## Na3Bi2MnSe6 (space group P-1)
r2SCAN+rVV10 shifted to the HSE06 gap results
static index of refraction (electronic only): 3.46
electronic dielectric constant: 12.0
589 nm refractive index: 3.34
long-wavelength refractive-index anisotropy: 0.520
birefringence (λ = 589 nm): 0.716
lowest photon energy with direct absorption coefficient α_dir ≥ 1 μm⁻¹: 0.56 eV

## MoCs₂BrCl₆ (space group P1̄)
r2SCAN+U+rVV10 shifted to the HSE06 gap results
static index of refraction (electronic only): 2.14
electronic dielectric constant: 4.57
589 nm refractive index: 2.14
long-wavelength refractive-index anisotropy: 0.593
birefringence (λ = 589 nm): 0.167
lowest photon energy with direct absorption coefficient α_dir ≥ 1 μm⁻¹: 1.24 eV

## C₄H₈AgBF₄S₂ (space group P1̄)
r2SCAN+rVV10 shifted to the HSE06 gap results
static index of refraction (electronic only): 1.72
electronic dielectric constant: 2.94
589 nm refractive index: 1.75
long-wavelength refractive-index anisotropy: 0.061
birefringence (λ = 589 nm): 0.075
constringence: 32

## GaRbH₂AsO₄F₃ (space group C2/c)
r2SCAN shifted to the HSE06 gap results
static index of refraction (electronic only): 1.52
electronic dielectric constant: 2.31
589 nm refractive index: 1.53
long-wavelength refractive-index anisotropy: 0.052
birefringence (λ = 589 nm): 0.053
constringence: 73